First-principles data

β-Si3N4(0001) with surface densities of 6.0 nm⁻² NH2 and 6.0 nm⁻² NH, following replacement of 4.0 nm⁻² NH2 with Br, reaction NH2(surface) + 1/2 Br2(g) → Br(surface) + 1/2 N2(g) + H2(g), cell area 1.50 nm² / HSE06//r²SCAN+rVV10 (remark: not checked against measurements) / mean reaction energy between zero coverage and this coverage: 0.25 eV
bare Si(100), with buckled dimers (p(2×2)), N atom (in N2, which has no bond to the surface; bonded to N; one of 2 alike) of reacted N2O (split into N2 (with no bond to the surface) and O (on Si)), coverage 0.85 per nm² / HSE06 ΔSCF on r²SCAN+rVV10 geometries (remark: other products may be lower; less sure, as electrons probably drifted into a level that the hole pulls down; a charge-transfer final state, so the main line may lie higher) / N 1s binding energy (referenced to the vacuum level of the adsorbate-free surface, calibrated to one measured line): 406.45 eV
amorphous SiO2 with 4.1 OH per nm², reaction O-H* + MoO2Cl2 → O-MoO2Cl* + HCl at a full inhibitor layer of butyltrihydroxysilane (bound by Si(nBu)(OH)3 + H* → SiC4H11O2* + H2O; 2.8 per nm²), 1.45 nm² cell, gas at 10 Pa / transition-state theory on ωB97M-V//r²SCAN+rVV10 (remark: not checked against measurements; an unconfirmed saddle; one patch of a glass that a learned potential made; the slab has a lower form; with estimated vibrations) / log10(k/s⁻¹) from the adsorbed state at 400 °C: 3.1
vacancy of As in free-standing monolayer arsenene (buckled honeycomb) / dielectric-dependent range-separated hybrid r²SCAN (remark: such values missed their lab check) / (−/0) thermodynamic transition level above the valence band edge: 2.07 eV / (−/0) thermodynamic transition level below the conduction band edge: 1.02 eV / absolute (0/-1) transition level (vacuum level = 0): -4.23 eV
gas-phase reaction cyclo[CH2CH2CH2CHCH] → cyclo[CH2CH2CHCHCH] + H / r²SCAN+rVV10//PBE0-D3(BJ) (remark: not checked against measurements) / molar enthalpy of reaction at 298 K: 321.5 kJ mol⁻¹
gas-phase dissociative electron attachment e⁻ + YHEt2 → YEt2 + H⁻ / r²SCAN-D4//ωB97X-D3(BJ) (remark: not checked against measurements) / thermochemical threshold Eth(0 K): 2.35 eV
monoclinic HfO2 (P21/c), In at the Hf position, defects of charge -1 at 1×10²⁰ cm⁻³, no scattering by free electrons or holes, mean over crystal directions / r²SCAN + T-matrix and Boltzmann transport (remark: this method missed its lab check on dopants that give free carriers; the host's anharmonic force constants fit less well than usual) / lattice thermal conductivity κL at 300 K in the mass-only approximation for defect scattering: 12.8 W/m·K
the gas-phase dissociative electron attachment e⁻ + Ta(NtBu)(NMe2) → Ta(NMe2)⁻ + NtBu / ωB97M-V//ωB97X-D3(BJ) (remark: not checked against measurements) / thermochemical threshold Eth(0 K): 5.61 eV
Mo (Im-3m), in shear on (123) along [11-1], other stresses relaxed / r2SCAN / interatomic distance of the Mo-Mo neighbours stretched most by the load at 0% strain in shear: 2.729 Å / interatomic distance of the Mo-Mo neighbours stretched most by the load at 1.4% strain in shear: 2.746 Å / interatomic distance of the Mo-Mo neighbours stretched most by the load at 3.5% strain in shear: 2.772 Å / interatomic distance of the Mo-Mo neighbours stretched most by the load at 7% strain in shear: 2.822 Å / interatomic distance of the Mo-Mo neighbours stretched most by the load at 10.5% strain in shear: 2.878 Å / interatomic distance of the Mo-Mo neighbours stretched most by the load at 14% strain in shear: 2.935 Å
aqueous cleavage of the Si-Si bond of Si(BH3⁻)(SiH3)(OH)-SiH3 (a cluster model of silicon with boron) by water, 3 additional explicit water molecules, pure water, direct pathway without an adduct / PBE0-D3(BJ)/SMD//B3LYP-D4 (remark: this method missed its lab check) / G_rel of the reactant complex (RC) at 25 °C, with the infinitely separated reactants set to zero: 12.3 kJ mol⁻¹ / free energy of TS1 (forming Si-O, breaking Si-Si) relative to isolated reactants at 25 °C: 114.2 kJ mol⁻¹ / free energy at 25 °C of the bond-cleaved intermediate with a new group on the centre, relative to the isolated reactants: 92.7 kJ mol⁻¹ / ΔG of the product complex vs. separated reactants (25 °C): -57.0 kJ mol⁻¹
the Σ9 (111)/(-1-15)[1-10] asymmetric tilt grain boundary in CsCl-type RuAl / PBEsol (remark: not checked against measurements) / work of separation: 4.03 J/m2
loss of one H atom from adsorbed CH2CHCHCH to the Ru(0001) surface, leaving CHCHCHCH* and H* / RPBE//rev-vdW-DF2 / transition-state energy relative to the adsorbed reactant: 0.47 eV
the gas-phase dissociative ionization e⁻ + OsMe → Os⁺ + CH3 + 2 e⁻ / r²SCAN-D4//ωB97X-D3(BJ) (remark: not checked against measurements) / thermochemical threshold Eth(0 K): 10.93 eV
gas-phase reaction TaO(OiPr)3 → TaO(OH)(OiPr)2 + propene / transition-state theory on PBE0-D3(BJ) (remark: not checked against measurements) / log10(k∞/s⁻¹) at 200 °C: -11.5 / log10(k∞/s⁻¹) at 300 °C: -6.9 / log10(k∞/s⁻¹) at 400 °C: -3.6
wurtzite GaN, Cr at the Ga position / G0W0@r²SCAN + r²SCAN relaxation energies (remark: less sure for a partly filled d or f shell; a charge may not be stable; an unsure finite-size correction; the host's gap may be too narrow; not converged with the cell's size; not checked against measurements) / (2+/3+) thermodynamic transition level above the valence band edge: 0.12 eV
interstitial hydrogen in amorphous indium gallium zinc oxide (In:Ga:Zn = 2:1:3), average over sites / DD-PBE0 (remark: a learned potential made the glass; not checked against measurements; in r2SCAN it would probably ionise first at some sites) / lowest single-jump barrier, M–H → M′–H, charge -1: 0.79 eV
clean α-Al2O3(0001), Ga atom (in C4H10Ga; bonded to 2 C, and to 2 O of the surface) of reacted GaEt3 (split into C4H10Ga (on Al and O) and C2H5 (on Al)), adsorption density 0.73 nm⁻² / PBEsol ΔSCF on r²SCAN+rVV10 geometries (remark: not checked against measurements; other products may be lower) / core-level Ga 2p3/2 binding-energy shift (relative to Ga bonded to 3 C in gaseous GaEt3): 0.20 eV
cubic Sc2O3 (Ia-3), C–vacancy complex (C_O–V_O), ground-state configuration along the migration path / PBEsol (remark: a rival form or path lies close; not checked against measurements) / relaxation volume of the defect with charge 0: -0.8 Å3
(100)-oriented Si substrate (2×1, every dimer atom bonded to one H) relative to an amorphous SiO2 substrate (4.1 OH/nm²), initial uptake of (benzene)(1,3-cyclohexadiene)ruthenium with no inhibitor, precursor gas at 10 Pa / transition-state theory on r²SCAN+rVV10 (no better than guessing on published processes) (remark: this method missed its lab check on sticking probabilities; first steps on ideal surfaces, not a film's selectivity; one patch of a glass that a learned potential made; the limits are for a further step that takes 1 s or no time; the slab has a lower form; this approach missed its lab check on selectivity; uptake on H-terminated Si may be too low; uptake on SiO2 may be too low) / lower limit of the log10 uptake rate ratio (H-terminated Si/SiO2) at 150 °C: -12.6 / lower limit of the log10 uptake rate ratio (H-terminated Si/SiO2) at 250 °C: -12.6 / lower limit of the log10 uptake rate ratio (H-terminated Si/SiO2) at 350 °C: -10.6 / log10 uptake rate ratio (H-terminated Si/SiO2, 150 °C, upper bound): -5.0 / log10 uptake rate ratio (H-terminated Si/SiO2, 250 °C, upper bound): -1.3 / log10 uptake rate ratio (H-terminated Si/SiO2, 350 °C, upper bound): 1.3
InGaZnO4 (P2/m), Rh at the Ga position, cation-ordered phase, lowest-total-energy configuration at each defect charge / HSE06 (remark: not checked against measurements) / E_f(strained) − E_f(unstrained) for q = +2 at EF = E_VBM, hydrostatic ΔV/V0 = -1.5%: 136 meV / E_f(strained) − E_f(unstrained) for q = +2 at EF = E_VBM, hydrostatic ΔV/V0 = +1.5%: -131 meV / change in defect formation energy at -2% biaxial strain in the (001) plane for charge state +2, with the Fermi level at the VBM: -52 meV / change in defect formation energy at +2% biaxial strain in the (001) plane for charge state +2, with the Fermi level at the VBM: 5 meV / ΔE^f (q = +2, EF = Ev, σ ∥ [100], ε = -1%): 15 meV / ΔE^f (q = +2, EF = Ev, σ ∥ [100], ε = +1%): -19 meV
wurtzite AlN, Mg–vacancy complex (Mg_Al–V_Al), most favourable atomic arrangement for each defect charge / HSE06 (remark: the pair may not be bound; not checked against measurements) / trace of the relaxation volume tensor for q = -2, EF at the VBM: 9.8 Å3 / charge-state -2 relaxation volume, Fermi level pinned to the conduction band edge: -4.2 Å3 / linear strain dependence of the formation energy under in-plane biaxial tension on (001), defect charge -2, Fermi level pinned at the valence band edge: -466 meV/% / strain sensitivity of the defect formation energy under [100] uniaxial tensile stress, signed minimum over orientations (q = -2, Fermi level at VBM): -188 meV/% / formation energy change per unit tensile strain under [100] uniaxial stress, highest value over orientations, q = -2, EF at the valence band maximum: -154 meV/%
ordinary Zn–O bond in the vicinity of the interface of amorphous HfO2 on amorphous In3GaZn2O8, 0.9 Å into the amorphous HfO2 from interface 1, total charge 0, reaction: Zn-O + H2 → Zn-H + H-O / RPBE (remark: one path at one site in one model; the bonds that change differ from those named; not checked against measurements) / EIS relative to neutral site + H2(g): 0.68 eV / energy of the transition state with respect to the neutral site plus free H2: 1.74 eV / final-state energy relative to the isolated neutral site and gas-phase H2: 1.02 eV
the gas-phase dissociation GaBr3(PMe3)⁺ → GaBr3⁺ + PMe3 / ωB97M-V//ωB97X-D3(BJ) (remark: not checked against measurements) / E_diss at 0 K: 2.91 eV
gas-phase dissociative electron attachment e⁻ + RhCp(N2) → Rh(N2) + Cp⁻ / ωB97M-V//ωB97X-D3(BJ) (remark: not checked against measurements; a ground state's spin is unsure) / thermochemical threshold Eth(0 K): 1.19 eV
free pair of neutral sulfur and tellurium atoms, collision: head-on, energy: CM frame, electronic state: lowest found / scalar-relativistic r²SCAN (remark: not checked against measurements) / minimum internuclear distance at a collision energy of 1000 eV: 0.580 Å
cyclo[CH(O)CH2CH2CHCHCH2CH2CH]* → cyclo[CCH(O)CH2CH2CHCHCH2CH2]* + H* on Ir(111) / harmonic transition-state theory on RPBE//rev-vdW-DF2 / decadic logarithm of the forward rate coefficient in s⁻¹ at 200 °C: 11.0 / decadic logarithm of the forward rate coefficient in s⁻¹ at 300 °C: 11.4 / decadic logarithm of the forward rate coefficient in s⁻¹ at 400 °C: 11.7 / log10 of the site-normalized backward rate constant in s⁻¹ at unit coverages, 300 °C: 6.6
gaseous NbF4, name: niobium tetrafluoride / ωB97M-V//ωB97X-D3(BJ) (remark: not checked against measurements) / vertical IP: 9.08 eV / adiabatic IE: 8.25 eV / EA_ad: 1.66 eV / vertical photodetachment energy of the anion: 2.56 eV
Co(0001) (clean surface), surface Co atom (bonded to 9 Co, and to Cl of the adsorbate; 0.1 Å above the adsorbate-free surface's top heavy atom; one of 7 alike) beside the adsorbed product of the step MoCl4* → MoCl3* + Cl* (earlier: MoCl5 dissociates at its bond to Cl), adsorption density 1.19 nm⁻² / RPBE ΔSCF on r²SCAN+rVV10 geometries (remark: its lab check passed, but had no case like this; its calibration, in a metal, may not carry over; the product may have lower forms; about the mean of a spin-split line) / EB(Co 2p3/2) (EF = 0, calibrated to one experimental line): 778.08 eV
Si28B6P4O75 glass (a borophosphosilicate with Si, B and P in the atomic proportions 14:3:2), reaction P-O + HF → P-F + H-O of one molecule with one P-O bond, at one 1.57 Å bond picked for a low transition state and for a low product, with the attacked P bonded to 4 O, and the leaving O to 1 P and 1 Si at an angle of 151° to the bond / rev-vdW-DF2 on r²SCAN+rVV10 geometries (remark: barely checked against measurements; the glass is a bond-switching model; other bonds change too; probably about 0.2 eV too low, to judge by coupled cluster on molecules; the highest of 2 saddles; the H passes by way of another atom; a higher saddle may lie on the way) / TS energy (relative to the isolated molecule and bare glass): 0.40 eV / ΔE‡ relative to the molecule's lowest minimum beside the bond: 0.99 eV
Ge(001)-(2×1):H surface, band of the twist of GeH2 bonded to two Ge (mixed with the wag of GeH2 bonded to two Ge; 2 modes per cell) at the reacting site before the step H* + H* → H2(g) (with both atoms from the first of two neighbouring top atoms that aren't dimerised (GeH-H and GeH-H); each site atom also has an outer H), simulation cell of 2.6 nm² / r²SCAN+rVV10 (remark: not checked against measurements; this method's intensities are noisy on Si and Ge, and weak ones by twofold or more) / infrared intensity per cell for polarization perpendicular to the surface: 0.0 km/mol
gas-phase reaction Zn(vinyl)2 → ZnH(vinyl) + C2H2 / PBE0-D3(BJ) / imaginary frequency of the transition state (absolute value): 722 cm⁻¹ / length of the C-H bond being cleaved at the first-order saddle point: 1.819 Å / length of the Zn-C bond being cleaved at the first-order saddle point: 2.071 Å / length of the incipient Zn-H bond at the first-order saddle point: 1.613 Å
Ag replacing Si at the Σ11 (113)[1-10] STGB in fluorite-structure CoSi2, 0.94 nm² per solute atom / RPBE (remark: not checked against measurements; the fracture surfaces are metastable) / Rice-Wang embrittlement energy per solute atom, signed negative for embrittlers and positive for cohesion enhancers, solute at its lowest-energy site on either fracture surface: -0.72 eV